[r2SCAN meta-GGA] Sc2Cu5Ga3 [Cmc2_1, no. 36], (111) face: surface energy γ = 1.56 J m-2
[HSE06, on the structure from r2SCAN] Ag3AsS4 [Pmn2_1, no. 31]: optical dielectric constant ε∞ calculated with HSE06 = 6.37
[Eliashberg theory (on r2SCAN's linear response, with PBEsol's spin-orbit correction)] TaMoN [P4/nmm]: clean-limit coherence length (r2SCAN, with any SOC correction) = 1965 nm, r2SCAN λ⟨ω²⟩ with spin-orbit correction where applied = 378 meV², electron-phonon-coupling-weighted log-average phonon energy = 21.8 meV
[r2SCAN meta-GGA] Er7FeI12 [R-3, no. 148], (11-20) face: surface energy γ = 0.10 J m-2